Formula; Space group; Case; Functional; Remark; Surface energy σ [J/m²]
Ga3Cu5Sc2 (131); Cmc21; -; r²SCAN; -; 1.56
chalcopyrite SnBeAs2 (116); I-42d; -; r²SCAN; -; 0.90
TiBa2OF6 (111); Cc; -; r²SCAN+U+rVV10; -; 0.44
AlYN2 (010); Pmc21; -; r²SCAN; -; 1.60
Pd3Ba2 (041); Cmce; -; r²SCAN; -; 0.75
Al5P3Se3; Cm; (110) surface; r²SCAN; -; 0.75
YTa3O9; P21/m; (101) surface; r²SCAN; -; 0.84
In3IrSc4 (103); P4/mmm; -; r²SCAN+rVV10; -; 1.49
SnGa2Te (110); I-42d; -; r²SCAN; -; 0.49
PbCd3Ca4 (100); I4/mmm; -; r²SCAN; -; 0.66
CoCaSrN2 (20-1); C2/m; -; r²SCAN; -; 0.67
olivine-type ScLiSiO4 (101); -; -; r²SCAN+rVV10; -; 1.32
Al5Sb3Te3 (010); Cm; -; r²SCAN; -; 0.53
Nb2Bi2BaO9 (105); I4/mmm; -; r²SCAN; -; 0.76
Sc2SnTe4; Pnma; (101) surface; r²SCAN; may be polar; 0.39
LiGeSbTe3 (10-12); P3m1; -; r²SCAN+rVV10; -; 0.34
Cu13Ni3 (001); Amm2; no spin; r²SCAN; -; 1.74
Mg2Si2AsP3; C2; (210) surface; r²SCAN; -; 0.88
AlNb3C2 (20-21); P63/mmc; -; r²SCAN+rVV10; -; 2.61
AgHgTeF; Pmma; (011) surface; r²SCAN; perhaps lowered by a distortion; 0.14
Fe8Mn (001); I4/mmm; -; r²SCAN; -; 2.31
CuGd3O6 (012); P-1; -; r²SCAN+U; -; 1.16
Bi2Cs2O5 (001); P1; -; r²SCAN; may be polar; 0.27
EuLi2SiTe4 (211); I-42m; -; r²SCAN; -; 0.36